Calculated properties

DFT (r2SCAN) run on amorphous InGaZnO4, In atom (with a share of the trapped electrons; neighbours O at 2.18, 2.18, 2.27 and 2.27 Å; H at 2.28 Å; nearest metal Zn at 2.86 Å; 1.87 Å from the defect) at an O vacancy holding one H (charge -1; as H on metal; the missing O was bonded to 1 In, 1 Ga and 1 Zn; nearest metals In at 1.9 Å, Ga at 2.1 Å, Zn at 2.1 Å, Ga at 2.8 Å and Ga at 3.2 Å) (remark: such values missed their lab check, which had only other elements; a learned potential made the glass; it may ionize in a larger cell; metals trap two of the electrons, and in HSE06 such forms are almost never as stable as charge +1) finished: quadrupole coupling constant C_Q of ¹¹⁵In = 224 MHz, quadrupolar asymmetry = 0.22